DFT results

| Compound | System | Method | Remark | Result |
|---|---|---|---|---|
| gaseous SnMe2(NMe2) | name: (dimethylamido)dimethyltin | binary-encounter-Bethe (BEB) theory on Hartree-Fock orbitals with an ωB97M-V threshold | not checked against measurements | Maxwellian-averaged ionization rate coefficient at an electron temperature of 2 eV 9.7e-16 m³/s; Maxwellian-averaged ionization rate coefficient at an electron temperature of 3 eV 5.4e-15 m³/s; Maxwellian-averaged ionization rate coefficient at an electron temperature of 5 eV 2.9e-14 m³/s; Maxwellian-averaged ionization rate coefficient at an electron temperature of 10 eV 1.3e-13 m³/s |
| bare Ru(0001) | bis(ethylcyclopentadienyl)ruthenium adsorbed on a full inhibitor layer of acetylacetone (enol) (bound by Hacac → C5H7O2* + ½ H2; 2.5 per nm²), less one molecule per cell,, 1.57 nm² cell | r²SCAN+rVV10 | - | shortest distance from the molecule's H to the surface's Ru 2.97 Å; height of the precursor Ru atom above the topmost heavy atom of the undisturbed layer 2.5 Å; adsorbate net charge from Bader analysis -0.03 e |
| isolated neutral Xe–Re atom pair | lowest electronic state found, positive if the Re end is positive | scalar-relativistic r²SCAN | - | μ(R = 0.4 Å) 0.26 D; μ(R = 0.45 Å) 3.18 D; μ(R = 0.5 Å) 3.56 D; μ(R = 0.6 Å) -1.11 D; μ(R = 0.7 Å) -4.21 D; μ(R = 0.8 Å) -5.28 D |
| amorphous InGaZnO4 with 6.9 OH per nm² | C atom (in C8H25N4Zr; bonded to 3 H and N; one of 8 alike) of reacted Zr(NMe2)4 (turned into C8H25N4Zr (with H from the slab, on Ga and O)), coverage 0.86 per nm² | PBEsol ΔSCF on r²SCAN+rVV10 geometries | its lab check passed, but had no case like this; one small patch, and a learned potential made the glass; the surface is metastable, as it has a lower form; other products may be lower | C 1s XPS peak position on a binding-energy scale zeroed at the adsorbate-free surface's vacuum level and calibrated with one measured line 290.26 eV |
| the gas-phase reaction [Ge(OMe)2]2 → 2 Ge(OMe)2 | - | ωB97M(2)//PBE0-D3(BJ) | not checked against measurements | enthalpy of dissociation at 298 K 104.1 kJ mol⁻¹ |
| non-crystalline SiO₂ with 4.1 surface OH groups per square nanometer | full inhibitor layer of dichlorodimethylsilane (bound by SiMe2Cl2 + H* → SiC2H6Cl* + HCl), 1.45 nm² cell, 2.8 molecules per nm² | r²SCAN+rVV10 | one patch of a glass that a learned potential made; the slab has a lower form; this layer may not form | mean d(Si-O) of the bonds to the surface 1.64 Å; average Bader partial charge of the largest surface-bound fragment of a molecule 0.86 e; supercell dipole moment change from the uninhibited surface, positive when the positive end points to the vacuum 0.60 e Å |
| substrate-free brookite-type TiO₂ film ((001) orientation, 6 cation layers) | indexed on a 9.2 × 5.4 × 5.1 Å cell, with 1 H2O taken up on each face per 50 Å² cell | r²SCAN+rVV10 | not checked against measurements; sensitive to the arrangement of H; the k-mesh can miss a band edge | electron affinity E_vac − E_C (bulk E_C, avg. of both faces) 4.85 eV |
| amorphous Si₃N₄ substrate covered with NH₂ at 4.3 per nm² and NH at 4.3 per nm² | etch step (*N)2(*NH)SiF + HF(g) + H2O(g) → (*N)(*NH)SiF2 + *NH + H2O(g) (HF breaking the Si-N back bond (to *N), with H2O as the proton's relay), at the Si that starts bonded to F at 1.61, N at 1.70, N at 1.78 and N at 1.82 Å, whose 1.78 Å bond breaks, 1.16 nm² cell | transition-state theory on RPBE//r²SCAN+rVV10 | r2SCAN+rVV10 missed its lab check on barriers; a lower path may exist; its edge-sharing tetrahedra may be unusually reactive; one patch of a glass that a learned potential made; one site of one small amorphous model; the surface is metastable, as it has a lower form | log10 of the rate constant in s⁻¹ for reaction from the adsorbed state at 25 °C -18.3; log10 of the rate constant in s⁻¹ for reaction from the adsorbed state at 250 °C -5.5; log10 of the rate constant in s⁻¹ for reaction from the adsorbed state at 600 °C 1.3 |
| glassy HfSiO₄ | - | HSE06 on r²SCAN+rVV10 cells | a learned potential made the glass | calculated band gap including tail states 5.96 eV |
| Si(100)-(2×1), with one H on each dimer atom versus amorphous SiO2 with 4.1 OH per nm² | initial uptake of methoxo(methyl)bis(methylcyclopentadienyl)hafnium with no inhibitor, precursor at 10 Pa | transition-state theory on HSE06-D3(BJ)//r²SCAN+rVV10 (no better than guessing on published processes) | r2SCAN+rVV10 missed its lab check on sticking probabilities; first steps on ideal surfaces, not a film's selectivity; one patch of a glass that a learned potential made; the reference surface relaxed to a lower form; the slab has a lower form; this approach missed its lab check on selectivity; uptake on H-terminated Si may be too low | log10 of the uptake rate on hydrogen-terminated silicon relative to SiO₂ at 150 °C -11.8; log10 of the uptake rate on hydrogen-terminated silicon relative to SiO₂ at 250 °C -10.3; log10 of the uptake rate on hydrogen-terminated silicon relative to SiO₂ at 350 °C -8.5 |
| initially bare Si(100), with buckled dimers (p(2×2)), then modified (added Cl: 1.7 per nm²) | recoil ejection of Cl from the surface, kick along the outward normal to the Cl atom, which has 1 Cl-Si bond to the surface and is outermost, 1.18 nm² cell at 0 K | r²SCAN molecular dynamics | this method missed its lab check on differences between elements' cohesive energies | threshold energy for recoil ejection 5.02 eV; ratio of the threshold recoil energy T_th to the fixed-atom removal energy E_rem 1.23 |
| elementary step SiCl(CH₃)₂* + * → SiClCH₃* + CH₃* on Cu(111) | - | RPBE//rev-vdW-DF2 | - | energy barrier for the surface reaction from the adsorbed initial state 1.31 eV |